Simulation summary

1. BaNi₃P₂ (#12): r²SCAN shortest distance between two atoms 2.175 Å
2. CaCo3B2 (P6/mmm), neutral Co vacancy, 36-atom cell: r²SCAN density of states within about 0.4 eV of the Fermi level 0.401 states/eV per atom
3. S₄SnTe (#10), two-dimensional crystal, thickness 1 layer: LDA calculated smallest direct gap 1.107 eV
4. Y3Ag2In (P4/mmm), (110) surface, 5.1 Å film: HSE03 density of states within about 0.2 eV of the Fermi level 1.197 states/eV per atom